First-principles data

With rSCAN, we obtain for a (110) film of IrCuAl2 (about 8 Å thick) a work function of 4.9 eV.
Calculations on copper monoxide(101) surface in P4_2/mmc (10.3 Å film) with PBE+U (remark: doubtful: it includes the strain energy of another functional's geometry) yield a surface energy of 0.8 J/m².
With PBE, we obtain for the (11-20) surface of alpha-NaFeO2 in R-3m (4.6 Å film) (remark: not the ground state) a mean distance to the nearest neighbour of 1.992 Å, a distance between the film's outermost nuclei of 3.305 Å and a shortest distance between two atoms of 1.848 Å.
Calculations on the (010) surface of Ca4PAsI2 in C2/m (6.5 Å film) with HSE06@PBE yield an ionization potential of 3.9 eV.